Computed values

Crystal, Case, Theory, Result
zinc-blende SiGe, "nitrogen substitutional on silicon (NSi), an ordered alloy, charge 0, spin 1/2, about Td symmetry", DFT-HSE06, N↑ − N↓ summed over all Ge atoms 0.59 electrons; N↑ − N↓ summed over all N atoms 0.08 electrons; N↑ − N↓ summed over all Si atoms 0.33 electrons
hexagonal GeO2, "oxygen divacancy (VO–VO), charge -1, spin 1/2, about C2 symmetry", DFT-HSE06, N↑ − N↓ summed over all Ge atoms 0.67 electrons; N↑ − N↓ summed over all O atoms 0.34 electrons